Simulation summary

rev-vdW-DF2 run on single Nb-for-Al substitution in the terminating Al plane of RuAl(100) (remark: run without spin, though it may be magnetic) finished: vertical offset of Nb above the highest atoms of the clean substrate = 0.12 angstrom, Nb displacement from the ideal lattice site = 0.12 angstrom, distance from the niobium atom to its nearest ruthenium neighbor = 2.49 angstrom, distance from the niobium atom to its nearest aluminum neighbor = 2.95 angstrom, q_Bader(Nb) = 0.88 e, largest shift in a host atom's position = 0.07 angstrom
rev-vdW-DF2 run on Nb_Si in CoSi2(111) (Si termination, depth 1.5 Å) finished: vertical offset of Nb above the highest atoms of the clean substrate = -1.26 angstrom, Nb displacement from the ideal lattice site = 0.20 angstrom, distance from the niobium atom to its nearest cobalt neighbor = 2.34 angstrom, distance from the niobium atom to its nearest silicon neighbor = 2.63 angstrom, q_Bader(Nb) = 1.10 e, largest shift in a host atom's position = 0.17 angstrom
rev-vdW-DF2 run on Nb_Mo in the outermost atomic layer of Mo(110) finished: vertical offset of Nb above the highest atoms of the clean substrate = 0.13 angstrom, Nb displacement from the ideal lattice site = 0.13 angstrom, distance from the niobium atom to its nearest molybdenum neighbor = 2.75 angstrom, q_Bader(Nb) = 0.44 e, largest shift in a host atom's position = 0.03 angstrom
rev-vdW-DF2 run on substitutional Nb at the Al site 2.2 Å below the Al/Ir-terminated IrAl(110) surface finished: vertical offset of Nb above the highest atoms of the clean substrate = -2.11 angstrom, Nb displacement from the ideal lattice site = 0.14 angstrom, distance from the niobium atom to its nearest iridium neighbor = 2.52 angstrom, distance from the niobium atom to its nearest aluminum neighbor = 2.99 angstrom, q_Bader(Nb) = 1.49 e, largest shift in a host atom's position = 0.15 angstrom
rev-vdW-DF2 run on Al/Sc-terminated Al3Sc(111) with one Sc atom 2.6 Å below the surface replaced by Nb finished: vertical offset of Nb above the highest atoms of the clean substrate = -2.73 angstrom, Nb displacement from the ideal lattice site = 0.14 angstrom, distance from the niobium atom to its nearest aluminum neighbor = 2.76 angstrom, q_Bader(Nb) = -0.29 e, largest shift in a host atom's position = 0.09 angstrom
rev-vdW-DF2 run on one Nb atom filling a single Ti vacancy 1.0 Å beneath the Si-terminated (111) facet of TiSi2 (C54), lattice constants ordered a < b < c (remark: the clean surface is partly reconstructed) finished: vertical offset of Nb above the highest atoms of the clean substrate = -0.99 angstrom, Nb displacement from the ideal lattice site = 0.03 angstrom, distance from the niobium atom to its nearest silicon neighbor = 2.52 angstrom, q_Bader(Nb) = 0.71 e, largest shift in a host atom's position = 0.06 angstrom
rev-vdW-DF2 run on substitutional Nb at a top-layer Si site of Co/Si-terminated CoSi(100) finished: vertical offset of Nb above the highest atoms of the clean substrate = 0.27 angstrom, Nb displacement from the ideal lattice site = 0.29 angstrom, distance from the niobium atom to its nearest cobalt neighbor = 2.43 angstrom, distance from the niobium atom to its nearest silicon neighbor = 2.72 angstrom, q_Bader(Nb) = 0.96 e, largest shift in a host atom's position = 0.07 angstrom